clean Co(0001) surface, surface Co atom (bonded to 9 Co, and to Cl of the adsorbate; 0.1 Å above the adsorbate-free surface's top heavy atom; one of 7 alike) beside the adsorbed product of the step MoCl4* → MoCl3* + Cl* (earlier: MoCl5 dissociates at its bond to Cl), 1.19 nm⁻² coverage
functional: RPBE ΔSCF on r²SCAN+rVV10 geometries
remark: its lab check passed, but had no case like this; its calibration, in a metal, may not carry over; the product may have lower forms; about the mean of a spin-split line
core-level Co 2p3/2 binding energy (from the Fermi level, calibrated to one measured line): 778.08 eV

CoSi<sub>2</sub>(111) without adsorbates, its outer trilayer consisting of one Co plane between two Si planes, surface Co atom (bonded to 7 Si, and to Cl of the adsorbate; 0.5 Å below the adsorbate-free surface's top heavy atom; one of 2 alike) beside reacted SiCl4 (split into Cl2Si (on Co) and 2 × Cl (on Co and Si)), 0.91 nm⁻² coverage
functional: RPBE ΔSCF on r²SCAN+rVV10 geometries
remark: its lab check passed, but had no case like this; its calibration, in a metal, may not carry over; other products may be lower
core-level Co 2p3/2 binding energy (from the Fermi level, calibrated to one measured line): 778.35 eV